{"compound": "amorphous SiO2 with 4.1 OH per nm²", "system": "reaction [C5H13O2Si]* + Mo(PhEt)2 → [C5H13O2Si]Mo(PhEt)* + PhEt (Mo(PhEt)2 = bis(ethylbenzene)molybdenum) at a full inhibitor layer of trimethoxy(propyl)silane (bound by Si(nPr)(OMe)3 + H* → SiC5H13O2* + CH4O; 2.8 per nm²), 1.45 nm² cell, gas at 10 Pa", "method": "transition-state theory on HSE06-D3(BJ)//r²SCAN+rVV10", "remark": "not checked against measurements; from a constrained structure, not a true saddle; one patch of a glass that a learned potential made; the slab has a lower form; with estimated vibrations", "log10 of the net rate per site in s⁻¹, ignoring competing reactions (150 °C)": -32.5, "log10 of the net rate per site in s⁻¹, ignoring competing reactions (250 °C)": -26.6, "log10 of the net rate per site in s⁻¹, ignoring competing reactions (350 °C)": -22.6}